YTa3N6 (space group P21/m), Zr on Y's site by a hydrogen-like model (on r²SCAN's band mass) (remark: a hydrogen-like estimate) => defect's deepest level by HSE06, from the nearer band edge 0.00 eV, Zr's donor level below the conduction-band bottom, by HSE06 0.00 eV
ilmenite NaBiO3 (space group R-3), interstitial H by the study of a defect in HSE06 (with r²SCAN+rVV10's lattice and size correction) => defect's deepest level by HSE06, from the nearer band edge 0.04 eV, interstitial hydrogen's donor level below the conduction-band bottom, by HSE06 0.04 eV, formation energy of interstitial H⁺ at the valence-band top, from H2 gas, by HSE06 -2.68 eV
InGaAsP (space group R3m, No. 160), Cl_As by a hydrogen-like model (on r²SCAN+rVV10's band mass) (remark: a hydrogen-like estimate) => defect's deepest level by HSE06, from the nearer band edge 0.03 eV
Pb8Zr5Ti3O24 (space group Pm, No. 6), Al_i by the study of a defect in HSE06 (with r²SCAN's lattice and size correction) => defect's deepest level by HSE06, from the nearer band edge 0.85 eV
Ga8BiAs7 (space group F-43m, No. 216), Sb_Ga by the study of a defect in HSE06 (with r²SCAN's lattice and size correction) => defect's deepest level by HSE06, from the nearer band edge 0.03 eV
Bi2SnS4 (space group R-3m, No. 166), Al_Sn by the study of a defect in HSE06 (with r²SCAN+rVV10's lattice and size correction) => defect's deepest level by HSE06, from the nearer band edge 0.39 eV
SrCaU2O8 (space group R-3m, No. 166), Ta_Sr by the study of a defect in HSE06 (with r²SCAN's lattice and size correction) => defect's deepest level by HSE06, from the nearer band edge 1.75 eV
α-AgVO3 (space group C2/c), Mo on V's site by the study of a defect in HSE06 (on r²SCAN's structures) => defect's deepest level by HSE06, from the nearer band edge 0.73 eV, dopant donor level below the conduction-band bottom, by HSE06 0.73 eV
In2SnO5 (space group Pnma, No. 62), Ta_Sn by a hydrogen-like model (on r²SCAN's band mass) (remark: a hydrogen-like estimate) => defect's deepest level by HSE06, from the nearer band edge 0.01 eV, Ta's donor level below the conduction-band bottom, by HSE06 0.01 eV
Mg2InSbN4 (space group Pmn2_1, No. 31), Bi_Mg by the study of a defect in HSE06 (with r²SCAN's lattice and size correction) => defect's deepest level by HSE06, from the nearer band edge 1.11 eV
InSiTe3 (space group P-31m, No. 162), Ga_i by the study of a defect in HSE06 (in r²SCAN+rVV10's lattice) => defect's deepest level by HSE06, from the nearer band edge 0.06 eV
Ca6SnO8 (space group Fm-3m, No. 225), Bi_Ca by the study of a defect in HSE06 (with r²SCAN's lattice and size correction) => defect's deepest level by HSE06, from the nearer band edge 1.03 eV